the strontium rhodium hydride Sr2RhH6 (No. 225) was studied in DFT (PBEsol), where its electrical resistivity due to phonon scattering at 300 K along the least resistive direction equals 14.00 μΩ-cm, its resistivity anisotropy ρ_max/ρ_min equals 1.00, its ρph(77 K) from Ziman's resistivity formula equals 1.85 μΩ-cm, its relative temperature coefficient of the electron-phonon resistivity, d(ln ρ)/dT, at 300 K equals 0.51 % per K, its Drude transport lifetime τtr at T = 300 K equals 43.2 fs and its plasma frequency (PBEsol) equals 2.84 eV.